DFT results

With r2SCAN+rVV10, we obtain for a neutral S vacancy in PdTaNbS6 (space group Cm) a M_tot(with vacancy) − M_tot(pristine) of 0.00 Bohr magnetons.
With r2SCAN, we obtain for a neutral vacant aluminum site in MgAlBO4 (space group Pnma) a M_tot(with vacancy) − M_tot(pristine) of 1 Bohr magnetons.
Calculations on a neutral vacant oxygen site in Ac8(AsO3)7(AsO4) (space group Pm) with r2SCAN yield a M_tot(with vacancy) − M_tot(pristine) of 0.00 Bohr magnetons.
Calculations on a neutral vacant selenium site in Ac3SbSe3 (space group C2) with r2SCAN+rVV10 yield a M_tot(with vacancy) − M_tot(pristine) of 0.00 Bohr magnetons.
Calculations on a neutral vacant oxygen site in Ba2FeO4 (space group I4/mmm) with r2SCAN+U yield a M_tot(with vacancy) − M_tot(pristine) of 2 Bohr magnetons.
Calculations on a neutral vacant nitrogen site in La5Si3N9 (space group Cmce) with r2SCAN yield a M_tot(with vacancy) − M_tot(pristine) of 0.00 Bohr magnetons.
Calculations on a neutral vacant zinc site in Pt2CuZn (space group I4/mmm) with r2SCAN yield a M_tot(with vacancy) − M_tot(pristine) of 0.00 Bohr magnetons.
Calculations on a neutral O vacancy in FeIn(BO3)2 (space group R-3) with r2SCAN+U yield a M_tot(with vacancy) − M_tot(pristine) of 2 Bohr magnetons.
With r2SCAN, we obtain for a neutral vacant copper site in Ti2CuAl5 (space group P4/mmm) a M_tot(with vacancy) − M_tot(pristine) of 0.00 Bohr magnetons.
Calculations on a neutral vacant silicon site in reidite (ZrSiO4) with r2SCAN yield a M_tot(with vacancy) − M_tot(pristine) of 0.00 Bohr magnetons.
With r2SCAN, we obtain for a neutral vacant oxygen site in palmierite-type Sr3V2O8 a M_tot(with vacancy) − M_tot(pristine) of 0.00 Bohr magnetons.
Calculations on a neutral O vacancy in KMnO4 (space group I-42m) with r2SCAN yield a M_tot(with vacancy) − M_tot(pristine) of 0.00 Bohr magnetons.
Calculations on a neutral vacant oxygen site in Ta9O21(AsO4) (space group I-4) with r2SCAN yield a M_tot(with vacancy) − M_tot(pristine) of 0.00 Bohr magnetons.
With r2SCAN, we obtain for a neutral vacant oxygen site in dolomite-type BaSn(BO3)2 a M_tot(with vacancy) − M_tot(pristine) of 0.00 Bohr magnetons.
With r2SCAN+U, we obtain for a neutral vacant oxygen site in NaVTeO6 (space group P3) a M_tot(with vacancy) − M_tot(pristine) of 0.00 Bohr magnetons.
With r2SCAN+U, we obtain for a neutral vacant oxygen site in BiMn2O6 (space group P-31m) a M_tot(with vacancy) − M_tot(pristine) of 0.58 Bohr magnetons.